gaseous ZrF3(NMe2), name: (dimethylamido)trifluorozirconium by binary-encounter-Bethe (BEB) theory on G0W0 levels//ωB97X-D3(BJ) (remark: not checked against measurements) → peak total electron-impact ionization cross section 15.4 Å², electron energy at the peak of the ionization cross section 92 eV
gaseous MoCl5(NHMe), name: pentachloro(methylamido)molybdenum by binary-encounter-Bethe (BEB) theory on G0W0 levels//ωB97X-D3(BJ) (remark: not checked against measurements) → peak total electron-impact ionization cross section 28.3 Å², electron energy at the peak of the ionization cross section 69 eV